Relaxed structures from a DFT study of AlCl3 adsorbed on Al/Ir-terminated IrAl(110) precovered with 2.9 CH2CHCH2 per nm²

They can include metastable forms and reference structures, such as a clean host or a free molecule. Learned potentials proposed many of the starting structures, and made any amorphous part.

A slab (Al33C9Cl3H15Ir32), relaxed in rev-vdW-DF2 with the first 32 atoms held:
92
Lattice="10.4141 0 0 -3.4714 9.8185 0 0 0 25" pbc="T T F"
Ir 0.868 1.227 6
Al 3.471 1.227 6
Ir 6.075 1.227 6
Al 8.678 1.227 6
Al 0 3.682 6
Ir 2.603 3.682 6
Al 5.207 3.682 6
Ir 7.81 3.682 6
Ir -0.868 6.136 6
Al 1.736 6.136 6
Ir 4.339 6.136 6
Al 6.943 6.136 6
Al -1.736 8.591 6
Ir 0.868 8.591 6
Al 3.471 8.591 6
Ir 6.075 8.591 6
Al 0 0 8.126
Ir 2.603 0 8.126
Al 5.207 0 8.126
Ir 7.81 0 8.126
Ir -0.868 2.455 8.126
Al 1.736 2.455 8.126
Ir 4.339 2.455 8.126
Al 6.943 2.455 8.126
Al -1.736 4.909 8.126
Ir 0.868 4.909 8.126
Al 3.471 4.909 8.126
Ir 6.075 4.909 8.126
Ir -2.603 7.364 8.126
Al 0 7.364 8.126
Ir 2.603 7.364 8.126
Al 5.207 7.364 8.126
Ir 0.888 1.227 10.24
Ir 6.087 1.213 10.197
Ir 2.616 3.677 10.213
Ir 7.8 3.696 10.241
Ir -0.879 6.146 10.212
Ir 0.862 8.588 10.248
Ir 6.065 8.592 10.195
Al 3.475 1.23 10.291
Al 8.69 1.236 10.268
Al -0.004 3.676 10.272
Al 5.208 3.684 10.274
Al 1.736 6.138 10.299
Ir 4.336 6.134 10.263
Al 6.941 6.133 10.302
Al -1.735 8.598 10.277
Al 3.467 8.578 10.276
Al 5.155 0.045 12.339
Al 10.346 0.002 12.342
Al 6.982 2.402 12.336
Ir -0.865 2.452 12.358
Al 1.81 2.478 12.436
Ir 4.378 2.516 12.361
Ir 0.825 4.853 12.367
Al 3.392 4.899 12.447
Al -1.734 4.985 12.438
Al 0.029 7.294 12.411
Al 5.271 7.345 12.37
Ir -2.562 7.424 12.37
Ir 4.323 9.781 12.354
Ir 6.058 4.864 12.456
Ir 2.626 7.386 12.48
Ir -0.883 9.808 12.466
C 5.161 2.604 14.407
C 6.125 3.748 14.454
C -2.501 8.038 14.456
C 2.787 8.694 14.483
C -1.228 8.788 14.532
C 4.02 9.502 14.48
C 2.299 0.385 14.632
C 5.632 5.081 14.594
C 2.778 7.286 14.68
H 1.846 9.233 14.687
H 5.623 1.681 14.785
H 7.146 3.546 14.807
Al 0.517 4.366 14.757
H 7.07 8.67 14.787
H 1.377 0.912 14.899
Cl -0.79 2.45 14.897
H 4.579 5.162 14.884
H -0.358 8.201 14.855
H 4.858 8.958 14.943
H 7.379 0.65 14.984
H 3.197 0.852 15.039
H 4.261 2.82 14.998
H 6.282 5.826 15.059
H 1.879 6.831 15.099
H 3.703 6.849 15.061
H -2.472 7.119 15.051
Cl 2.236 3.839 15.988
Cl -0.655 5.681 16.037

A slab (Al33C9Cl3H15Ir32), relaxed in rev-vdW-DF2 with the first 32 atoms held:
92
Lattice="10.4141 0 0 -3.4714 9.8185 0 0 0 25" pbc="T T F"
Ir 0.868 1.227 6
Al 3.471 1.227 6
Ir 6.075 1.227 6
Al 8.678 1.227 6
Al 0 3.682 6
Ir 2.603 3.682 6
Al 5.207 3.682 6
Ir 7.81 3.682 6
Ir -0.868 6.136 6
Al 1.736 6.136 6
Ir 4.339 6.136 6
Al 6.943 6.136 6
Al -1.736 8.591 6
Ir 0.868 8.591 6
Al 3.471 8.591 6
Ir 6.075 8.591 6
Al 0 0 8.126
Ir 2.603 0 8.126
Al 5.207 0 8.126
Ir 7.81 0 8.126
Ir -0.868 2.455 8.126
Al 1.736 2.455 8.126
Ir 4.339 2.455 8.126
Al 6.943 2.455 8.126
Al -1.736 4.909 8.126
Ir 0.868 4.909 8.126
Al 3.471 4.909 8.126
Ir 6.075 4.909 8.126
Ir -2.603 7.364 8.126
Al 0 7.364 8.126
Ir 2.603 7.364 8.126
Al 5.207 7.364 8.126
Ir 0.853 1.233 10.198
Ir 2.623 3.673 10.238
Ir 7.818 3.669 10.195
Ir 4.352 6.13 10.209
Ir -0.882 6.151 10.242
Ir 0.859 8.601 10.212
Al 3.472 1.223 10.276
Ir 6.071 1.223 10.259
Al 8.67 1.218 10.277
Al 0.008 3.696 10.267
Al 5.205 3.68 10.3
Al 1.732 6.131 10.268
Al 6.943 6.136 10.276
Al -1.73 8.587 10.299
Al 3.477 8.593 10.297
Ir 6.078 8.591 10.253
Al 1.681 2.47 12.333
Al -1.698 4.856 12.345
Al -3.403 9.783 12.342
Ir 2.653 0.042 12.366
Ir 9.522 2.44 12.354
Al 6.907 2.501 12.356
Ir 0.881 4.911 12.355
Al 3.545 4.935 12.435
Ir 6.099 4.965 12.364
Ir 2.571 7.309 12.357
Al 0.006 7.44 12.438
Al 5.13 7.351 12.428
Al 1.762 9.739 12.447
Ir 7.841 0.027 12.473
Ir 4.31 2.416 12.458
Ir 7.796 7.311 12.461
C 2.464 0.801 14.41
C 3.191 2.107 14.445
C 6.83 5.055 14.421
C 9.005 0.659 14.483
C 9.376 2.083 14.48
C 7.821 6.171 14.463
C 4.609 2.143 14.612
C 7.389 7.526 14.605
C 7.673 0.194 14.667
Al 2.232 6.88 14.749
H 6.343 9.768 14.698
H 1.44 0.911 14.79
H 2.629 2.996 14.765
H 7.266 4.123 14.805
H -1.574 5.936 14.8
H 5.069 1.201 14.929
Cl 0.904 4.979 14.897
H 6.342 7.665 14.904
H 2.982 0.034 15.001
H 6.955 0.933 15.03
H -0.078 2.28 14.972
H 8.604 2.706 14.953
H 5.928 5.293 15.001
H 5.051 3.035 15.062
H -2.327 8.232 15.062
H 4.065 9.022 15.104
Cl 3.926 6.318 16.002
Cl 1.079 8.26 15.98

A slab (Al33C9Cl3H15Ir32), relaxed in rev-vdW-DF2 with the first 32 atoms held:
92
Lattice="10.4141 0 0 -3.4714 9.8185 0 0 0 25" pbc="T T F"
Ir 0.868 1.227 6
Al 3.471 1.227 6
Ir 6.075 1.227 6
Al 8.678 1.227 6
Al 0 3.682 6
Ir 2.603 3.682 6
Al 5.207 3.682 6
Ir 7.81 3.682 6
Ir -0.868 6.136 6
Al 1.736 6.136 6
Ir 4.339 6.136 6
Al 6.943 6.136 6
Al -1.736 8.591 6
Ir 0.868 8.591 6
Al 3.471 8.591 6
Ir 6.075 8.591 6
Al 0 0 8.126
Ir 2.603 0 8.126
Al 5.207 0 8.126
Ir 7.81 0 8.126
Ir -0.868 2.455 8.126
Al 1.736 2.455 8.126
Ir 4.339 2.455 8.126
Al 6.943 2.455 8.126
Al -1.736 4.909 8.126
Ir 0.868 4.909 8.126
Al 3.471 4.909 8.126
Ir 6.075 4.909 8.126
Ir -2.603 7.364 8.126
Al 0 7.364 8.126
Ir 2.603 7.364 8.126
Al 5.207 7.364 8.126
Ir 6.079 1.214 10.211
Ir 0.832 1.259 10.228
Ir 2.593 3.681 10.212
Ir 7.817 3.679 10.222
Ir -0.877 6.14 10.22
Ir 4.336 6.141 10.223
Ir 0.912 8.565 10.227
Ir 6.082 8.592 10.222
Al 3.468 1.221 10.251
Al 8.668 1.233 10.283
Al 0.006 3.663 10.306
Al 5.208 3.682 10.279
Al 1.746 6.126 10.282
Al 6.95 6.151 10.277
Al -1.724 8.601 10.257
Al 3.454 8.587 10.308
Ir 2.622 0.017 12.247
Ir 4.316 2.409 12.342
Al -1.672 4.877 12.348
Ir 7.818 0.024 12.376
Al 6.852 2.478 12.377
Al 3.534 4.825 12.392
Ir 0.907 4.909 12.373
Ir 6.139 5 12.378
Ir -2.581 7.368 12.446
Al -0.017 7.408 12.355
Al 5.16 7.394 12.353
Al -3.416 9.806 12.36
Ir 9.505 2.409 12.466
Ir 2.578 7.3 12.467
Al 5.229 0.003 12.666
Al 1.738 2.467 12.68
C 8.106 0.376 14.492
C 9.247 1.308 14.518
C 1.05 5.354 14.488
C 6.535 5.468 14.469
C 7.695 6.394 14.483
C 1.596 6.724 14.508
C 9.074 2.718 14.606
C 2.993 6.98 14.606
C 7.54 7.808 14.595
H -0.198 0.903 14.83
Al 4.079 2.108 14.751
H -1.759 5.969 14.805
H 0.917 7.527 14.818
H 7.208 0.815 14.947
H 8.068 3.069 14.864
H 5.653 5.94 14.925
H 3.625 6.122 14.869
H 6.55 8.175 14.885
H 6.727 4.539 15.012
H 1.722 4.635 14.974
H 0.069 5.304 14.978
H -2.048 8.406 14.989
H 4.861 9.252 15.007
H -0.535 3.3 15.055
H 3.306 7.92 15.061
Cl 4.761 0.051 15.342
Cl 1.896 2.037 15.299
Cl 4.857 3.344 16.335

A slab (Al33C9Cl3H15Ir32), relaxed in rev-vdW-DF2 with the first 32 atoms held:
92
Lattice="10.4141 0 0 -3.4714 9.8185 0 0 0 25" pbc="T T F"
Ir 0.868 1.227 6
Al 3.471 1.227 6
Ir 6.075 1.227 6
Al 8.678 1.227 6
Al 0 3.682 6
Ir 2.603 3.682 6
Al 5.207 3.682 6
Ir 7.81 3.682 6
Ir -0.868 6.136 6
Al 1.736 6.136 6
Ir 4.339 6.136 6
Al 6.943 6.136 6
Al -1.736 8.591 6
Ir 0.868 8.591 6
Al 3.471 8.591 6
Ir 6.075 8.591 6
Al 0 0 8.126
Ir 2.603 0 8.126
Al 5.207 0 8.126
Ir 7.81 0 8.126
Ir -0.868 2.455 8.126
Al 1.736 2.455 8.126
Ir 4.339 2.455 8.126
Al 6.943 2.455 8.126
Al -1.736 4.909 8.126
Ir 0.868 4.909 8.126
Al 3.471 4.909 8.126
Ir 6.075 4.909 8.126
Ir -2.603 7.364 8.126
Al 0 7.364 8.126
Ir 2.603 7.364 8.126
Al 5.207 7.364 8.126
Ir 0.853 1.234 10.198
Ir 2.624 3.674 10.238
Ir 7.819 3.669 10.196
Ir 4.353 6.13 10.209
Ir -0.881 6.151 10.242
Ir 0.86 8.601 10.213
Al 3.473 1.224 10.276
Ir 6.073 1.224 10.258
Al 8.671 1.219 10.277
Al 0.008 3.696 10.267
Al 5.206 3.681 10.3
Al 1.733 6.131 10.268
Al 6.944 6.137 10.277
Al -1.729 8.588 10.3
Al 3.478 8.594 10.297
Ir 6.08 8.591 10.252
Al 1.682 2.47 12.333
Al -1.697 4.857 12.345
Al -3.402 9.784 12.341
Ir 2.655 0.046 12.367
Ir 9.522 2.442 12.354
Al 6.908 2.501 12.356
Ir 0.883 4.911 12.355
Al 3.546 4.935 12.436
Ir 6.101 4.966 12.364
Ir 2.572 7.309 12.357
Al 0.007 7.442 12.438
Al 5.131 7.351 12.427
Al 1.764 9.74 12.447
Ir 7.839 0.027 12.471
Ir 4.31 2.418 12.456
Ir 7.798 7.313 12.461
C 2.468 0.815 14.41
C 3.212 2.112 14.448
C 6.827 5.062 14.423
C 9.026 0.671 14.48
C 9.374 2.099 14.482
C 7.821 6.176 14.464
C 4.632 2.125 14.605
C 7.394 7.532 14.606
C 7.706 0.177 14.669
H 6.38 9.792 14.681
H 1.444 0.938 14.788
H 2.665 3.006 14.78
H 7.261 4.13 14.81
H -1.574 5.938 14.8
Al 2.233 6.885 14.75
H 5.08 1.174 14.911
Cl 0.908 4.983 14.897
H 6.349 7.678 14.906
H 2.975 0.042 15.002
H 6.975 0.896 15.046
H -0.083 2.312 14.972
H 8.591 2.71 14.953
H 5.925 5.303 15.001
H 5.09 3.007 15.058
H -2.317 8.236 15.06
H 4.124 8.999 15.1
Cl 3.926 6.323 16.005
Cl 1.08 8.264 15.979

A slab (Al33C9Cl3H15Ir32), relaxed in rev-vdW-DF2 with the first 32 atoms held:
92
Lattice="10.4141 0 0 -3.4714 9.8185 0 0 0 25" pbc="T T F"
Ir 0.868 1.227 6
Al 3.471 1.227 6
Ir 6.075 1.227 6
Al 8.678 1.227 6
Al 0 3.682 6
Ir 2.603 3.682 6
Al 5.207 3.682 6
Ir 7.81 3.682 6
Ir -0.868 6.136 6
Al 1.736 6.136 6
Ir 4.339 6.136 6
Al 6.943 6.136 6
Al -1.736 8.591 6
Ir 0.868 8.591 6
Al 3.471 8.591 6
Ir 6.075 8.591 6
Al 0 0 8.126
Ir 2.603 0 8.126
Al 5.207 0 8.126
Ir 7.81 0 8.126
Ir -0.868 2.455 8.126
Al 1.736 2.455 8.126
Ir 4.339 2.455 8.126
Al 6.943 2.455 8.126
Al -1.736 4.909 8.126
Ir 0.868 4.909 8.126
Al 3.471 4.909 8.126
Ir 6.075 4.909 8.126
Ir -2.603 7.364 8.126
Al 0 7.364 8.126
Ir 2.603 7.364 8.126
Al 5.207 7.364 8.126
Ir 0.854 1.232 10.217
Ir 6.058 1.238 10.246
Ir 2.628 3.686 10.229
Ir 7.827 3.652 10.221
Ir -0.871 6.148 10.227
Ir 4.351 6.115 10.206
Ir 0.851 8.588 10.207
Ir 6.095 8.588 10.246
Al 3.476 1.231 10.275
Al 8.678 1.215 10.308
Al 0.005 3.68 10.274
Al 5.213 3.677 10.306
Al 1.738 6.134 10.268
Al 6.949 6.137 10.274
Al -1.732 8.582 10.3
Al 3.482 8.597 10.262
Al 1.746 2.451 12.304
Al -1.706 4.916 12.317
Ir 2.61 7.36 12.331
Ir 2.63 0.042 12.371
Al 6.951 2.47 12.407
Ir 0.858 4.885 12.374
Ir 6.123 4.961 12.37
Al 5.157 7.322 12.383
Al -3.443 9.813 12.409
Al 1.743 9.755 12.364
Ir 4.354 9.782 12.372
Ir 4.342 2.439 12.479
Ir -0.861 2.469 12.462
Al 3.506 4.938 12.473
Ir 7.81 7.332 12.455
Al 0.036 7.38 12.488
C 6.741 5.21 14.449
C 2.895 0.453 14.483
C 4.099 1.308 14.522
C 0.256 3.037 14.473
C 0.656 4.452 14.495
C 7.715 6.339 14.497
C 7.266 7.694 14.563
H 1.059 2.318 14.672
C 9.342 2.556 14.65
C 4.071 2.725 14.654
H 5.037 0.803 14.791
Al 2.725 7.522 14.759
H 6.208 7.869 14.795
H 2.026 0.943 14.944
H 7.151 4.295 14.892
H -1.698 6.14 14.897
H 9.209 1.546 15.039
H 3.134 3.196 14.964
H 8.607 3.267 15.035
H 1.612 4.615 15.007
H -0.097 5.095 14.968
H 5.815 5.466 14.977
H -2.479 8.428 15.018
H -0.405 9.318 14.986
Cl 3.935 9.523 14.978
H 4.95 3.228 15.059
Cl 0.895 7.664 15.948
Cl 3.836 6.128 16.01

A slab (Al33C9Cl3H15Ir32), relaxed in rev-vdW-DF2 with the first 32 atoms held:
92
Lattice="10.4141 0 0 -3.4714 9.8185 0 0 0 25" pbc="T T F"
Ir 0.868 1.227 6
Al 3.471 1.227 6
Ir 6.075 1.227 6
Al 8.678 1.227 6
Al 0 3.682 6
Ir 2.603 3.682 6
Al 5.207 3.682 6
Ir 7.81 3.682 6
Ir -0.868 6.136 6
Al 1.736 6.136 6
Ir 4.339 6.136 6
Al 6.943 6.136 6
Al -1.736 8.591 6
Ir 0.868 8.591 6
Al 3.471 8.591 6
Ir 6.075 8.591 6
Al 0 0 8.126
Ir 2.603 0 8.126
Al 5.207 0 8.126
Ir 7.81 0 8.126
Ir -0.868 2.455 8.126
Al 1.736 2.455 8.126
Ir 4.339 2.455 8.126
Al 6.943 2.455 8.126
Al -1.736 4.909 8.126
Ir 0.868 4.909 8.126
Al 3.471 4.909 8.126
Ir 6.075 4.909 8.126
Ir -2.603 7.364 8.126
Al 0 7.364 8.126
Ir 2.603 7.364 8.126
Al 5.207 7.364 8.126
Ir 0.859 1.231 10.223
Ir 6.064 1.227 10.228
Ir 2.649 3.658 10.225
Ir 7.822 3.681 10.222
Al 1.738 6.138 10.24
Ir 4.365 6.108 10.204
Ir -0.901 6.169 10.226
Ir 0.834 8.607 10.207
Ir 6.084 8.577 10.23
Al 3.476 1.23 10.293
Al 8.682 1.234 10.279
Al 0.016 3.693 10.286
Al 5.21 3.673 10.315
Al 6.948 6.139 10.292
Al -1.741 8.585 10.314
Al 3.456 8.568 10.279
Ir 0.907 4.954 12.267
Ir 2.578 7.306 12.273
Ir 2.633 0.051 12.403
Ir 7.837 0.051 12.367
Al 1.7 2.511 12.376
Al 6.895 2.497 12.357
Al -1.66 4.878 12.373
Ir 6.142 4.937 12.399
Al 5.124 7.386 12.367
Al 1.797 9.738 12.387
Al -3.392 9.786 12.36
Ir 4.328 2.406 12.495
Ir 9.544 2.404 12.469
Al 3.487 4.909 12.492
Ir 7.77 7.327 12.495
Al 0.009 7.368 12.494
C 3.033 0.361 14.515
C 8.251 0.43 14.491
C 4.142 1.348 14.536
C 9.377 1.413 14.501
C 6.166 5.518 14.497
C 6.842 6.846 14.529
C 3.926 2.752 14.636
C 9.135 2.818 14.593
C -2.154 6.974 14.612
H 7.269 0.836 14.8
H -1.572 6.073 14.843
H 5.009 9.231 14.839
H -0.08 1.031 14.877
H 5.114 0.963 14.871
H 2.915 3.094 14.892
H 8.121 3.138 14.856
H 5.159 5.578 14.93
H 6.252 7.685 14.915
H 2.136 0.758 15.017
H -0.497 3.45 15.019
H -0.141 9.242 15.002
H 4.716 3.362 15.074
H 6.745 4.764 15.054
H -1.747 7.876 15.073
Cl 2.873 8.353 16.504
Al 7.743 0.109 16.746
Cl 6.924 1.979 17.322
Cl 6.187 9.433 17.502
